{"compound": "InCu2Ac", "space_group": "Fm-3m", "method": "r²SCAN+rVV10", "magnetic moment [Bohr magnetons per atom]": 0.00}